Computed values

At the TM level, hexagonal Ge1 Ta1 (P-6m2) shows a ΔH_f of -0.27 eV atom⁻¹. According to MACE-MPA-0 (machine-learned potential), monoclinic Ag2 Ca1 S1 Si1 Te3 (Cm) has a ΔH_f of -0.53 eV atom⁻¹. According to DFT-LDA, rhombohedral F6 Fr1 Os1 (R-3m) (remark: doubtful: it includes the strain energy of another functional's geometry) has a ΔH_f of -2.24 eV atom⁻¹. At the r2SCAN+rVV10 level, tetragonal Br1 F4 I3 Pb4 (I4mm) shows a ΔH_f of -1.86 eV atom⁻¹. According to PET-MAD-S 1.6 (machine-learned potential), rhombohedral Ag3 Pt5 (R-3m) has a ΔH_f of -0.04 eV atom⁻¹. At the BEEF-vdW level, orthorhombic Ir1 Rh2 W1 (Cmcm) shows a ΔH_f of -0.29 eV atom⁻¹. According to WC, orthorhombic B4 Hf1 Zr1 (Pmmm) has a ΔH_f of -1.07 eV atom⁻¹. At the MACE-MPA-0 (machine-learned potential) level, cubic Ca1 Ga1 Zn1 Zr1 (F-43m) shows a ΔH_f of -0.26 eV atom⁻¹. At the r²SCAN level, tetragonal I4 Sc2 Se1 (I4/mmm) shows a ΔH_f of -0.40 eV atom⁻¹. At the GGA-PBEsol level, triclinic In3 P1 Se2 Te2 Zn1 (P1) shows a ΔH_f of -0.38 eV atom⁻¹. According to rVV10, triclinic Ga3 S2 Se1 (P-1) (remark: doubtful: it relaxed to a cell whose proportions differ from the given one's by over 8%) has a ΔH_f of -0.68 eV atom⁻¹. At the MACE-MPA-0 (machine-learned potential) level, Ti2Al (P63/mmc) shows a ΔH_f of -0.33 eV atom⁻¹. At the DFT-LDA level, SrAu6F8 (R-3) (remark: doubtful: it includes the strain energy of another functional's geometry) shows a ΔH_f of -1.14 eV atom⁻¹. According to HSE, tetragonal Cu1 Hf1 Ta1 (I4mm) (remark: doubtful: it includes the strain energy of another functional's geometry) has a ΔH_f of 0.06 eV atom⁻¹. According to r²SCAN, hexagonal Al1 Sc1 Si1 (P-62m) has a ΔH_f of -0.58 eV atom⁻¹. At the r2SCAN-L level, tetragonal Sc3 Zr1 (P4/mmm) shows a ΔH_f of 0.03 eV atom⁻¹. According to GGA-PBEsol, Mg4SiGeO8 (P3m1) has a ΔH_f of -2.58 eV atom⁻¹. At the SevenNet-l3i5 (machine-learned potential) level, K4Na2AsP (P-6m2) shows a ΔH_f of -0.35 eV atom⁻¹. According to mBEEF, tetragonal Fe1 La1 Si3 (I4mm) has a ΔH_f of -0.43 eV atom⁻¹. At the r²SCAN level, KInS2 (I-4m2) shows a ΔH_f of -1.13 eV atom⁻¹. According to r2SCAN+SOC, tetragonal Cu1 Hg1 In1 S4 Si1 (I-4) has a ΔH_f of -0.38 eV atom⁻¹. At the DFT-LDA level, Mg4Zn2GeO8 (I4/mmm) (remark: doubtful: it includes the strain energy of another functional's geometry) shows a ΔH_f of -2.54 eV atom⁻¹. According to r²SCAN, ZnY2O4 (Fd-3m) has a ΔH_f of -3.05 eV atom⁻¹. At the r²SCAN level, W4GaGe (P4/mmm) shows a ΔH_f of 0.24 eV atom⁻¹. According to HSE, monoclinic Mg1 Pb2 S3 Sn1 Te1 (Pm) has a ΔH_f of -0.65 eV atom⁻¹. Measurements on Sr2SiO4 (phase not stated) find a formation enthalpy of -2304.5 kJ/mol (298 K). At the r2SCAN+D4 level, Sr2SiO4 (Fddd) shows a ΔH_f of -3.28 eV atom⁻¹. According to HSE, hexagonal Ag8 Hg1 Sr2 Zn1 (P-6m2) has a ΔH_f of -0.20 eV atom⁻¹. According to GGA-PBEsol, monoclinic Hg3 Te4 Zn1 (Pm) has a ΔH_f of -0.19 eV atom⁻¹. According to GGA-PBEsol, tetragonal Ga1 Mg2 Sr1 Zn1 (I4mm) has a ΔH_f of -0.25 eV atom⁻¹. At the r2SCAN+D3(BJ) level, orthorhombic As1 K2 O8 P1 Sr2 (Amm2) (remark: doubtful: it includes the strain energy of another functional's geometry) shows a ΔH_f of -2.61 eV atom⁻¹. According to PET-OMat-S (machine-learned potential), ZnHfSb (P4/nmm) has a ΔH_f of -0.30 eV atom⁻¹. At the HSE level, trigonal B1 Ga4 N6 Y1 (P3m1) (remark: doubtful: it includes the strain energy of another functional's geometry) shows a ΔH_f of -0.48 eV atom⁻¹.